Calculated properties

r2SCAN, against HSE06's band edges gives Si on P's site in InAl3P4 (Pmc21) a depth of the defect's deepest level from the nearer band edge of 0.70 eV and an acceptor transition level of the dopant relative to the valence-band maximum of 0.70 eV.
r2SCAN+rVV10 predicts that TcGaAl (P3212, #153) has a bulk modulus B of 181 GPa.